[r2SCAN+rVV10] rhombohedral NpHICl [#160]: density of states effective mass for electrons = 16 mₑ, electron effective density of states (Nc) at 300 K = 1.6e+21 per cm³, ΔE to next CB (same spin) = 0.00 eV, hole DOS mass mdh = 36 mₑ, effective DOS Nv (T = 300 K) = 5.4e+21 per cm³, separation of the two highest valence bands in the VBM spin channel = 0.00 eV
[r2SCAN+rVV10] monoclinic Na₃ReCl₇ [#8]: atomic volume = 27.4 Å^3/atom
[r2SCAN] monoclinic Cs₂Ti₂O₅ [#12]: electron band mass = 4.30 mₑ
[r2SCAN+rVV10] trigonal CaSb₄Te₇ [#164]: Vzz(Ca) = -0.62 ×10²¹ V/m², Ca-site field-gradient asymmetry parameter = 0.00, Ca quadrupolar coupling constant CQ (absolute value) = 0.612 MHz, highest zero-field quadrupole resonance frequency of the Ca nuclei = 0.131 MHz
[r2SCAN+U] triclinic MgMnV₄O₁₂ [#1]: V–O nearest-neighbor distance = 1.63 Å, Mn–O nearest-neighbor distance = 1.94 Å, Mg–O nearest-neighbor distance = 2.01 Å
[r2SCAN shifted to the HSE06 gap] monoclinic CsRb₂GaO₃ [#12]: optical absorption edge at 1 μm⁻¹ (direct transitions only) = 4.44 eV, calculated E_onset − Eg = 0.32 eV, optical absorption edge at 10 μm⁻¹ (direct transitions only) = 5.27 eV, optical absorption coefficient for vertical transitions at a wavelength of 589 nm = 0.00 per μm, maximum theoretical PV efficiency for a 0.5-micrometer-thick absorber (direct absorption only) = 0.0 %
[r2SCAN] Ba2IrAuZn6 [Fm-3m], 197Au Mössbauer spectrum: electric quadrupole splitting at the gold nucleus = 0.00 mm/s
[r2SCAN] orthorhombic CsFeScS₃ [#63]: Fe–S nearest-neighbor distance = 2.29 Å, Sc–S nearest-neighbor distance = 2.62 Å, Cs–S nearest-neighbor distance = 3.51 Å
[r2SCAN] CaIr4Ge6 [I-42m]: heat of formation = -0.49 eV/atom
[r2SCAN] tetragonal CrCuAl₂ [#123]: Vzz(Cr) = 4.83 ×10²¹ V/m², Cr-site field-gradient asymmetry parameter = 0.00, Cr quadrupolar coupling constant CQ (absolute value) = 17.5 MHz, highest zero-field quadrupole resonance frequency of the Cr nuclei = 8.76 MHz, Vzz(Cu) = 0.48 ×10²¹ V/m², Cu-site field-gradient asymmetry parameter = 0.00
[r2SCAN+rVV10] tetragonal AgAu₂GaTe₄ [#121]: ε2^inter(0.5 eV) = 24, ε2^inter(0.75 eV) = 20, ε2^inter(1 eV) = 17, ε2^inter(1.25 eV) = 6.8, ε2^inter(1.5 eV) = 3.8, ε2^inter(2 eV) = 2.3
[r2SCAN] cubic Ca₈PtN₄ [#216]: atomic volume = 22.6 Å^3/atom
[r2SCAN+rVV10 shifted to the HSE06 gap] monoclinic C₁₀H₂₄N₂O₄ [#12]: optical absorption edge at 1 μm⁻¹ (direct transitions only) = 6.55 eV, calculated E_onset − Eg = 1.19 eV, optical absorption edge at 10 μm⁻¹ (direct transitions only) = 6.82 eV, optical absorption coefficient for vertical transitions at a wavelength of 589 nm = 0.00 per μm, maximum theoretical PV efficiency for a 0.5-micrometer-thick absorber (direct absorption only) = 0.0 %
[r2SCAN+rVV10] rhombohedral KBSe₂ [#167]: atomic volume = 27.4 Å^3/atom
[r2SCAN] rhombohedral Ba₂Pd₆AlAs [#166]: spectral reflectance R(λ) at 450 nm = 51 %, spectral reflectance R(λ) at 550 nm = 51 %, spectral reflectance R(λ) at 633 nm = 49 %, spectral reflectance R(λ) at 650 nm = 48 %
[r2SCAN+U+rVV10] tetragonal K₂AgNiBr₆ [#87]: Ag 4d partial density of states at the Fermi level per eV per Ag atom = 0.21, Ni 3d partial density of states at the Fermi level per eV per Ni atom = 0.029, Br 4p partial density of states at the Fermi level per eV per Br atom = 0.11